Calculated properties

When F4̄3m CdTe(110) deposited on Pnma Ca₃AsN(001), lattice match 2 is calculated with r2SCAN+rVV10, the work of separation W_sep is 1.17 J/m², the closest atomic contact across the interface is 2.25 Å and the interface dipole (ID) is 2.20 eV.
We ran r2SCAN+rVV10 on P4/mmm SrNb₄O₆(001) deposited on Ibam SiSe₂(010) (remark: this method failed a lab check: work of separation) and found that its work of separation W_sep is 0.602 J/m².
We ran r2SCAN+rVV10 on P4/mbm Ta₃B₂(100) deposited on P4₂/mnm TiO₂(110) (remark: this method failed a lab check: work of separation) and found that its work of separation W_sep is 2.74 J/m².
We ran r2SCAN+rVV10 with HSE06 band edges on Fm3̄m SrTe(100) on Fd3̄m Si(100), lattice match 2 and found that its barrier height for holes going from SrTe to Si is -1.39 eV and its barrier height for electrons going from Si to SrTe is -0.308 eV.